Calculated properties

- Cu2SSe (No. 156): r2SCAN (remark: doubtful: it includes the strain energy of another functional's geometry) formation energy from the elements -0.3 eV/atom
- MoSeTe (No. 187): SevenNet-0+D3(BJ) (machine-learned potential) formation energy from the elements -0.5 eV/atom
- Cs2Mg5Sn3 (No. 139): PET-OMAD-S (machine-learned potential) formation energy from the elements -0.3 eV/atom
- BaLaLi10 (No. 47): PBE formation energy from the elements 0.1 eV/atom
- L12 NbZn3 (Pm-3m): PBE formation energy from the elements -0.2 eV/atom
- Hg2SSe (R-3m): PBE (remark: doubtful) formation energy from the elements 0.0 eV/atom
- GeSb2Se2Te2 (No. 119): SCAN (remark: doubtful: it includes the strain energy of another functional's geometry) formation energy from the elements 0.0 eV/atom
- PbZnS2 (R-3m): PET-OMat-S (machine-learned potential) formation energy from the elements -0.5 eV/atom
- Ge3Sb4 (No. 220): PBE+D2 (remark: doubtful: it includes the strain energy of another functional's geometry) formation energy from the elements 0.2 eV/atom
- CoP4 (Immm): r²SCAN+rVV10 (remark: doubtful: it includes the strain energy of another functional's geometry) formation energy from the elements 0.1 eV/atom
- TiSn2S3Se3, nanosheet: WC formation energy from the elements -0.6 eV/atom
- Sr2TiIrS6 (No. 87): MACE-MPA-0 (machine-learned potential) formation energy from the elements -1.2 eV/atom